We ran DFT (r2SCAN) on ScMgRhIn3 (Pmma) and found that its d$_{NN}$(Mg–Rh) is 2.63 Å, its d$_{NN}$(Rh–In) is 2.73 Å and its d$_{NN}$(Sc–Rh) is 2.79 Å. We ran DFT (r2SCAN) on tetragonal Ni$_{2}$Sb (No. 129) and found that its first-neighbor distance r(Ni–Ni) is 2.54 Å and its d$_{NN}$(Ni–Sb) is 2.55 Å. We ran DFT (r2SCAN) on monoclinic AgAu$_{5}$In (No. 15) and found that its d$_{NN}$(Ag–Au) is 2.72 Å, its d$_{NN}$(Au–In) is 2.76 Å and its first-neighbor distance r(Au–Au) is 2.79 Å. We ran DFT (r2SCAN) on rhombohedral Pr$_{3}$BiO$_{6}$ (No. 148) and found that its d$_{NN}$(Bi–O) is 2.36 Å and its d$_{NN}$(Pr–O) is 2.36 Å. When rhombohedral Y$_{3}$NpS$_{4}$ (No. 166) is calculated with DFT (r2SCAN), the d$_{NN}$(Y–S) is 2.74 Å and the d$_{NN}$(Np–S) is 2.82 Å. We ran DFT (r2SCAN) on Y5Co2Sn (I4/mcm) and found that its first-neighbor distance r(Co–Co) is 2.27 Å, its d$_{NN}$(Y–Co) is 2.86 Å and its d$_{NN}$(Y–Sn) is 3.25 Å. When hexagonal Zr$_{4}$InGaC$_{2}$ (No. 187) is calculated with DFT (r2SCAN), the d$_{NN}$(Zr–C) is 2.30 Å, the d$_{NN}$(Zr–Ga) is 2.98 Å and the d$_{NN}$(Zr–In) is 3.17 Å. When C10H14N2O4S (P-1) is calculated with r2SCAN+rVV10, the d$_{NN}$(H–N) is 1.05 Å, the d$_{NN}$(C–H) is 1.08 Å, the d$_{NN}$(C–O) is 1.22 Å, the d$_{NN}$(C–N) is 1.32 Å, the first-neighbor distance r(C–C) is 1.37 Å and the d$_{NN}$(C–S) is 1.73 Å. When monoclinic V$_{2}$Te$_{3}$ (No. 12) is calculated with r2SCAN+rVV10, the d$_{NN}$(V–Te) is 2.73 Å. We ran r2SCAN+rVV10 on RbLiMnTe2 (I-4m2) and found that its d$_{NN}$(Li–Te) is 2.75 Å, its d$_{NN}$(Mn–Te) is 2.75 Å and its d$_{NN}$(Rb–Te) is 3.83 Å. When Li2PaF7 (C2/c) is calculated with DFT (r2SCAN), the d$_{NN}$(Li–F) is 1.97 Å and the d$_{NN}$(Pa–F) is 2.14 Å. When triclinic CsHg$_{2}$VCl$_{8}$ (No. 2) is calculated with r2SCAN+rVV10, the d$_{NN}$(V–Cl) is 2.33 Å, the d$_{NN}$(Hg–Cl) is 2.44 Å and the d$_{NN}$(Cs–Cl) is 3.42 Å. When trigonal LiSrAlSb$_{2}$ (No. 156) is calculated with r2SCAN+rVV10, the d$_{NN}$(Al–Sb) is 2.60 Å, the d$_{NN}$(Li–Sb) is 2.73 Å and the d$_{NN}$(Sr–Sb) is 3.23 Å. When triclinic Li$_{5}$V$_{7}$O$_{12}$ (No. 1) is calculated with r2SCAN+U, the d$_{NN}$(V–O) is 1.99 Å and the d$_{NN}$(Li–O) is 2.01 Å. When monoclinic Bi$_{4}$(Te$_{2}$O$_{10}$)(IO$_{3}$)$_{2}$Cl$_{2}$ (No. 9) is calculated with DFT (r2SCAN), the d$_{NN}$(I–O) is 1.80 Å, the d$_{NN}$(Te–O) is 1.89 Å, the d$_{NN}$(Bi–O) is 2.22 Å and the d$_{NN}$(Bi–Cl) is 2.81 Å. We ran r2SCAN+rVV10 on triclinic C$_{14}$H$_{12}$IN$_{3}$O$_{6}$ (No. 2) and found that its d$_{NN}$(H–N) is 1.01 Å, its d$_{NN}$(H–O) is 1.02 Å, its d$_{NN}$(C–H) is 1.08 Å, its d$_{NN}$(O–N) is 1.22 Å, its d$_{NN}$(C–O) is 1.23 Å and its d$_{NN}$(C–N) is 1.36 Å.